Crystal  Space group  System  Method  Remark  Result  experimental value
LaHfN2  R-3m, No. 166  -  DFT (r2SCAN)  -  bulk modulus B_0 195 GPa  -
FeNi2  P4/mmm  -  DFT (r2SCAN)  -  formation enthalpy -0.12 eV per atom  -
NiAl3  Pnma  -  DFT (r2SCAN)  -  mean atomic volume 14.3 Å³/atom  -
SiSF8  R3, No. 146  -  r2SCAN+rVV10  -  ρ_calc 2.47 g cm⁻³; energy relative to the most stable decomposition products 72 meV atom⁻¹; cohesive energy (E_coh) 4.04 eV per atom  -
GdAlTeO6  P-31c, No. 163  -  DFT (r2SCAN)  the magnetic order is undecided  maximum atomic magnetic moment μ_max 6.88 μ_B; μ_0M_s 0.75 T; energy change from FM to the most stable non-FM ordering 0.0 meV per magnetic atom  -
triclinic Mg2B2O5  -  -  Boltzmann equation in r2SCAN  -  ratio of coherence conductivity κ_c to total lattice thermal conductivity κ_L at 300 K (BTE with the r2SCAN functional) 4.77 %; κ_L,max/κ_L,min at 300 K (r2SCAN, BTE) 1.51; lowest principal lattice thermal conductivity at 300 K from the phonon Boltzmann equation with r2SCAN force constants 8.82 W m-1 K-1; average relative linewidth ⟨Γ/ω⟩ at 300 K from the r2SCAN phonon Boltzmann equation 1.31 %; mean phonon thermal conductivity at 300 K calculated with the r2SCAN functional 11.2 W m-1 K-1  -
NaAuO2  I41/amd, No. 141  -  Boltzmann equation in the hybrid HSE06  -  coherence fraction κ_C/κ_L at 300 K (HSE06, BTE) 10.54 %; ratio of the largest to the smallest principal lattice thermal conductivity at 300 K calculated with the HSE06 hybrid functional 1.7; smallest principal value of the lattice thermal conductivity tensor at 300 K (HSE06) 3.34 W m-1 K-1; mean fractional phonon linewidth ⟨Γ/ω⟩ at T = 300 K from HSE06 4.5 %; direction-averaged lattice thermal conductivity κ_lat at 300 K from the HSE06 phonon BTE 4.15 W m-1 K-1  -
Bi4Sn7Te13  P-1, No. 2  -  r2SCAN+rVV10  -  G 24 GPa; elastic modulus (E) 58 GPa  -
rhombohedral PbZrO3  R3c, No. 161  -  r2SCAN+rVV10  -  formation enthalpy -2.76 eV per atom  -
Sc2TiNbCN3  P63mc  -  DFT (PBEsol)  -  ρ_calc 5.60 g cm⁻³; energy relative to the most stable decomposition products 77 meV atom⁻¹; electronic DOS g(E_F) 0.08 per eV per atom  -
zincblende MgTe  -  -  DFT (r2SCAN)  -  ρ_calc 3.73 g cm⁻³; energy relative to the most stable decomposition products -525 meV atom⁻¹; cohesive energy (E_coh) 3.05 eV per atom  MgTe (phase not stated): density = 3.86 g/cm³, cohesive energy = 2.86 eV per atom (heats of formation)
AlTaO4  Cmmm, No. 65  -  hybrid DFT (HSE06)  -  calculated minimum direct band gap 3.49 eV  -
Na2PtAl3O6  R-3m  -  DFT (r2SCAN)  -  ρ_calc 5.96 g cm⁻³; energy relative to the most stable decomposition products 27 meV atom⁻¹; cohesive energy (E_coh) 5.56 eV per atom; electronic DOS g(E_F) 0.04 per eV per atom  -
Ca2La3GeAs2N  Cmcm, No. 63  temperature: 300, bands: hse06, doping: 20  Boltzmann transport in two models of scattering (r2SCAN's bands fitted to HSE06's, with spin-orbit coupling)  -  two-signed thermopower at 300 K 8 uV/K  -
Re2Mn3Be  Cmcm, No. 63  -  DFT (r2SCAN)  -  bulk modulus B_0 179 GPa  -
La3Bi2Te3  P4/nmm, No. 129  spin-orbit: if heavy  the Boltzmann equation for a metal (r2SCAN, scaled by Ziman's formula, with PBEsol's spin-orbit correction)  -  phonon-limited resistivity at 77 K from the Ziman formula (r2SCAN, including any spin-orbit correction) 6.79 uOhm cm  -
RhAsSe  P213, No. 198  -  r2SCAN+rVV10  -  ρ_calc 8.10 g cm⁻³; energy relative to the most stable decomposition products 10 meV atom⁻¹; cohesive energy (E_coh) 4.54 eV per atom  RhAsSe (pyrite type, Pa-3): density = 8.16 g/cm³ (298 K, X-ray density)
ZnAl2SiN4  P-42m, No. 111  -  DFT (r2SCAN)  -  ρ_calc 4.11 g cm⁻³; energy relative to the most stable decomposition products 67 meV atom⁻¹; cohesive energy (E_coh) 5.30 eV per atom  -
HfO(SeO3)  Pnma, No. 62  -  hybrid DFT (HSE06)  -  calculated minimum direct band gap 6.22 eV  -
ZnIn4SnN6  P21, No. 4  -  r2SCAN+rVV10  -  bulk modulus B_0 147 GPa  -
2H delafossite CuAlO2  -  temperature: 600, bands: hse06, doping: 21  Boltzmann transport at a constant relaxation time (r2SCAN's bands fitted to HSE06's, with spin-orbit coupling)  -  CRTA Seebeck coefficient α at a p-type doping level of 10²¹ cm⁻³ and 600 K 288 uV/K; hole transport effective mass at 600 K and a carrier density of 10²¹ cm⁻³ 2.59 m_0; complexity factor N_v*K* for p-type doping of 10²¹ carriers/cm³ at 600 K 7.5; p-type power factor maximised over carrier concentration at 600 K for a 10 fs scattering time 89.9 μW/(cm K²); best-axis power factor S²σ at optimal hole doping at 600 K for a relaxation time of 10 fs 121.2 μW/(cm K²); peak σS² along the most favourable axis relative to σS² along the least favourable axis at equal p-type doping (600 K) 4.4  -
KSrPb2Hf2TiTaS12  Pm, No. 6  -  DFT (r2SCAN)  -  ρ_calc 5.44 g cm⁻³; energy relative to the most stable decomposition products 28 meV atom⁻¹; cohesive energy (E_coh) 4.92 eV per atom  -
KFeS2  C2/c, No. 15  temperature: 300  Boltzmann equation in PET-OMat, on a structure that the potential relaxed and DFT didn't  -  mean ratio of phonon linewidth to phonon frequency at 300 K from the Boltzmann equation with MLIP force constants 4.60 %; relative coherence contribution to the lattice thermal conductivity at 300 K (BTE, machine-learned potential) 12.00 %; relative contribution of four-phonon processes to the scattering of heat-carrying modes at 300 K, from the Boltzmann transport equation with a machine-learned potential 19.0 %; phonon mean free path at 50% cumulative lattice thermal conductivity at 300 K (BTE, machine-learning potential) 2.9 nm  -
NaTlBi2  P-3m1, No. 164  -  r2SCAN+rVV10  -  formation enthalpy -0.09 eV per atom  -
Sn2Sb  P-3m1  -  r2SCAN+rVV10  -  G 25 GPa; elastic modulus (E) 65 GPa  -
La2GaAlO6  P21/c  temperature: 400  DFT (r2SCAN)  -  lattice thermal conductivity along the most conductive direction at 400 K (BTE, r2SCAN) 4.51 W m-1 K-1; mean κ_lat at 400 K with no phonon–isotope scattering (r2SCAN phonon BTE) 3.98 W m-1 K-1; four-phonon (4ph) share of scattering among the phonons responsible for heat transport at 400 K from the Peierls–Boltzmann equation in r2SCAN 13.2 %; Λ at κ_cum/κ_L = 0.5 (r2SCAN phonon BTE, 400 K) 7.5 nm; BTE-calculated LTC along the a axis at 400 K using r2SCAN 4.01 W m-1 K-1; κ_L along b at 400 K (r2SCAN, phonon BTE) 3.58 W m-1 K-1  -
ZrRu3C  Pm-3m, No. 221  -  Meep, on r2SCAN  -  365 nm extinction ratio as a wire-grid polarizer 45.5 dB; wire grid polarizer transmission (365 nm) 64 %  -
CuTaO3  R-3c, No. 167  -  r2SCANh  -  clamped-ion dielectric permittivity ε(∞) 6.67; min. optical phonon freq. (Γ point) 45 cm⁻¹; highest Γ-point phonon frequency including LO–TO splitting 879 cm⁻¹  -
PdBi  Cmcm, No. 63  -  r2SCAN+rVV10  -  G 26 GPa; elastic modulus (E) 71 GPa  -
Cs4SnTe4  P-43n, No. 218  -  r2SCAN+rVV10  -  G 5 GPa; elastic modulus (E) 12 GPa  -
FeRhO3  R3c  -  r2SCAN+U  -  ρ_calc 6.61 g cm⁻³; energy relative to the most stable decomposition products 3 meV atom⁻¹  -
Ca2PdV2O8  P-1  -  hybrid DFT (HSE06)  -  ν of the strongest IR band at the HSE06 level 693 cm⁻¹; IR intensity of the strongest mode (HSE06) 3575 km/mol per formula unit; total IR intensity per unit volume (HSE06) 62.17 km/mol per Å³; HSE06-calculated ratio of the strongest infrared line's strength to the summed strength of all lines 32 %; HSE06 maximum zone-center phonon frequency without the non-analytical term correction 949 cm⁻¹  -